Calculated properties

N8Nb5Ti3 (P2/m, monoclinic), -3% uniaxial strain along [010]; PBEsol; longest distance from Nb to its first shell of neighbours: 2.212 Å; mean transverse strain: 0.992 %
MoNb (Cmmm, orthorhombic), at 4 GPa; PBE; longest distance from Nb to its first shell of neighbours: 2.790 Å; change in volume: -1.783 %
C6Nb3TaV2 (C2/m, monoclinic), +1.6% uniaxial strain along [010]; PBEsol; longest distance from Nb to its first shell of neighbours: 2.259 Å; mean transverse strain: -0.376 %
NbO10Ta3 (Amm2, orthorhombic), at 3 GPa; PBEsol; longest distance from Nb to its first shell of neighbours: 1.979 Å; change in volume: -3.716 %
baddeleyite-type NNbO (P21/c, monoclinic), +3% uniaxial strain along [001]; PBE; longest distance from Nb to its first shell of neighbours: 2.254 Å; mean transverse strain: -0.629 %
N5Nb2Ta3 (Amm2, orthorhombic), -0.5% biaxial strain in the (001) plane; r2SCAN; longest distance from Nb to its first shell of neighbours: 2.249 Å; strain normal to the (001) plane: 0.273 %
MnNbS4 (Amm2, orthorhombic), +2.4% biaxial strain in the (100) plane; rev-vdW-DF2; longest distance from Nb to its first shell of neighbours: 2.483 Å; strain normal to the (100) plane: -1.230 %
R-niobium pentoxide (C2/m, monoclinic), -1% uniaxial strain along [100]; PBEsol (remark: doubtful); longest distance from Nb to its first shell of neighbours: 2.186 Å
NbP4Ta (Cm, monoclinic), +3.6% uniaxial strain along [100]; PBEsol; longest distance from Nb to its first shell of neighbours: 3.230 Å; mean transverse strain: -0.794 %
NbP2Ta (Imm2, orthorhombic); r2SCAN; longest distance from Nb to its first shell of neighbours: 2.540 Å
Nb3P4Ta (C2, monoclinic), +3% biaxial strain in the (010) plane; PBEsol; longest distance from Nb to its first shell of neighbours: 2.574 Å; strain normal to the (010) plane: -2.485 %
C4NbTiW2 (Pmm2, orthorhombic); r2SCAN; longest distance from Nb to its first shell of neighbours: 2.272 Å
NbMo3 (Cmmm); r2SCAN; longest distance from Nb to its first shell of neighbours: 2.806 Å
K3TaNb2O9 (Cmmm), -0.8% biaxial strain in the (001) plane; PBEsol; longest distance from Nb to its first shell of neighbours: 2.000 Å; strain normal to the (001) plane: 0.302 %
NbMo3S8 (Imm2), -0.5% biaxial strain in the (001) plane; PBE+D3(BJ); longest distance from Nb to its first shell of neighbours: 2.443 Å; strain normal to the (001) plane: 0.141 %
AsNb4P3 (C2, monoclinic), +1% biaxial strain in the (010) plane; PBEsol; longest distance from Nb to its first shell of neighbours: 2.580 Å; strain normal to the (010) plane: -0.903 %
NbSi4Ti2Zr (Pmmm, orthorhombic); PBEsol; longest distance from Nb to its first shell of neighbours: 2.992 Å
CNNbTa (Pmm2, orthorhombic), +3% uniaxial strain along [010]; r2SCAN; longest distance from Nb to its first shell of neighbours: 2.275 Å; mean transverse strain: -0.650 %
NbSi6Ta2 (C222, orthorhombic), -0.5% biaxial strain in the (001) plane; PBE; longest distance from Nb to its first shell of neighbours: 2.824 Å; strain normal to the (001) plane: 0.174 %
Li2TaNbO6 (C2), -2% uniaxial strain along [010]; PBEsol; longest distance from Nb to its first shell of neighbours: 2.014 Å; mean transverse strain: 0.232 %
N2NbTa (Pmmn, orthorhombic); PBE; longest distance from Nb to its first shell of neighbours: 2.252 Å
NbO5Ta (Pm, monoclinic), +1.5% uniaxial strain along [001]; PBE; longest distance from Nb to its first shell of neighbours: 2.294 Å; mean transverse strain: -0.652 %
N5Nb4Ta (C2/m, monoclinic), at 5 GPa; r2SCAN; longest distance from Nb to its first shell of neighbours: 2.388 Å; change in volume: -1.576 %
CN3NbW3 (Cm, monoclinic), -3% biaxial strain in the (001) plane; PBE; longest distance from Nb to its first shell of neighbours: 2.208 Å; strain normal to the (001) plane: 1.909 %
C4Nb5TiW2 (Pm, monoclinic), +0.8% uniaxial strain along [001]; PBEsol; longest distance from Nb to its first shell of neighbours: 2.220 Å; mean transverse strain: -0.223 %
MoNbO8V2 (Pmmm, orthorhombic), +0.8% biaxial strain in the (001) plane; PBE; longest distance from Nb to its first shell of neighbours: 2.002 Å; strain normal to the (001) plane: -0.366 %
Nb3W3Zn4 (Amm2), -2.4% biaxial strain in the (010) plane; PBE; longest distance from Nb to its first shell of neighbours: 2.968 Å; strain normal to the (010) plane: 1.987 %
CN7Nb8 (C2/m, monoclinic), +1% uniaxial strain along [100]; r2SCAN; longest distance from Nb to its first shell of neighbours: 2.229 Å; mean transverse strain: -0.249 %
HfNb3O8 (Cmmm, orthorhombic), +1.6% uniaxial strain along [100]; PBEsol; longest distance from Nb to its first shell of neighbours: 2.060 Å; mean transverse strain: -0.392 %
GeNbSi3W (Amm2, orthorhombic), +3.6% biaxial strain in the (100) plane; PBEsol; longest distance from Nb to its first shell of neighbours: 2.799 Å; strain normal to the (100) plane: -1.056 %
NbNi2Zr (Pm, monoclinic), -1.2% uniaxial strain along [010]; r2SCAN; longest distance from Nb to its first shell of neighbours: 2.788 Å; mean transverse strain: 0.514 %
HfZr2Nb2N5 (Immm); PBEsol; longest distance from Nb to its first shell of neighbours: 2.241 Å